{"compound": "zinc blende CdS", "space_group": "F-43m", "system": "+1.5% uniaxial strain along [111]", "method": "PBEsol", "energy relative to the unstrained cell [meV/atom]": 1.187, "uniaxial stress, positive in tension [GPa]": 1.051}
{"compound": "Al2TaC3", "space_group": "P-3m1", "system": "+1% biaxial strain in the (10-10) plane", "method": "MACE-MPA-0 (machine-learned potential)", "energy relative to the unstrained cell [meV/atom]": 2.327, "mean in-plane stress, positive in tension [GPa]": 3.501}
{"compound": "Na2KP", "space_group": "Pmmn", "system": "-0.75% biaxial strain in the (001) plane", "method": "PET-OMAD-S (machine-learned potential)", "energy relative to the unstrained cell [meV/atom]": 0.326, "mean in-plane stress, positive in tension [GPa]": -0.253}
{"compound": "Li3NaB2F10", "space_group": "C2/m", "system": "+1% biaxial strain in the (001) plane, other dimensions held", "method": "BEEF-vdW", "energy relative to the unstrained cell [meV/atom]": 0.139, "mean in-plane stress, positive in tension [GPa]": 0.935}
{"compound": "Ruddlesden-Popper Ba2ZrO4", "space_group": "I4/mmm", "system": "+4.5% shear strain between [110] and [001]", "method": "PBEsol", "energy relative to the unstrained cell [meV/atom]": 4.685, "shear stress [GPa]": 2.024}
{"compound": "AlCa3O", "space_group": "Pm-3m", "system": "+0.5% uniaxial strain along [110]", "method": "HSE03", "remark": "doubtful: the k-mesh, or the interpolation on it, may be too coarse", "energy relative to the unstrained cell [meV/atom]": 0.188, "uniaxial stress, positive in tension [GPa]": 0.526}
{"compound": "ZnSc2GeO6", "space_group": "R3", "system": "+5.4% shear strain between [11-20] and [1-100]", "method": "rigid-ion Morse (force field)", "energy relative to the unstrained cell [meV/atom]": 9.837, "shear stress [GPa]": 5.404}
{"compound": "Zn4HgS5", "space_group": "I-4", "system": "+1.6% biaxial strain in the (001) plane", "method": "SevenNet-0 (machine-learned potential)", "energy relative to the unstrained cell [meV/atom]": 2.393, "mean in-plane stress, positive in tension [GPa]": 1.103}
{"compound": "Al3Ga2N5", "space_group": "R3m", "system": "-1.2% biaxial strain in the (0001) plane", "method": "PBEsol", "energy relative to the unstrained cell [meV/atom]": 4.840, "mean in-plane stress, positive in tension [GPa]": -5.925}
{"compound": "AlGa2P3", "space_group": "I-4m2", "system": "-0.75% biaxial strain in the (001) plane", "method": "WC", "energy relative to the unstrained cell [meV/atom]": 0.982, "mean in-plane stress, positive in tension [GPa]": -1.025}
{"compound": "HfNb2Mo", "space_group": "P4/mmm", "system": "+3% shear strain between [001] and [100]", "method": "PET-OMAD-S (machine-learned potential)", "energy relative to the unstrained cell [meV/atom]": 1.834, "shear stress [GPa]": 1.113}
{"compound": "Sc2SSe2", "space_group": "Immm", "system": "+1.5% biaxial strain in the (001) plane", "method": "MS0", "energy relative to the unstrained cell [meV/atom]": 4.109, "mean in-plane stress, positive in tension [GPa]": 2.149}